Computed values

## β-hafnium nitride bromide (0001)
r2SCAN+D4 results
γ<sub>surf</sub>: 0.09 J/m2

## C16 Zr<sub>2</sub>Rh (211)
PBE results
γ<sub>surf</sub>: 1.60 J/m2

## W<sub>12</sub>ZnC<sub>11</sub> (0001) in P-6m2
r2SCAN results
γ<sub>surf</sub>: 1.94 J/m2

## YSbS in I4/mmm, (101) surface
r2SCAN+rVV10 results
γ<sub>surf</sub>: 0.60 J/m2